Simulation summary

vacuum-separated HfO2 (100) slab containing 6 cation planes and constructed from the non-centrosymmetric orthorhombic structure (space group Pca2_1), polar axis c, 1×2 cell, bare, doped with 1 Ti for Hf per 51 Å² cell, dopants in the outermost cation layer | r²SCAN on r²SCAN+rVV10 geometries (remark: not checked against measurements) | solution energy (taking up rutile TiO2 and giving off monoclinic HfO2): -0.671 eV per Ti | change on doping in the vacuum-level step (face near the dopants minus far face): 0.83 eV